DFT results

HSE06-D3(BJ)//r²SCAN+rVV10 gives the reaction O-Ga(NMe2)2* + H → O-Ga(NMe2)(NMeCH2)* + H2 (hydrogen abstraction by a radical; following O-H* + Ga(NMe2)3 → O-Ga(NMe2)2* + HNMe2; the grafted Ga is bonded to one O and one OH of the surface) on α-cristobalite SiO2(101) with 4.9 single silanols per nm² (1.63 nm² cell) (remark: not checked against measurements) an activation energy from the adsorbed state of 0.05 eV, a saddle-point energy relative to the separated reactants of 0.10 eV and an Ea,rev (from adsorbed products) of 0.56 eV.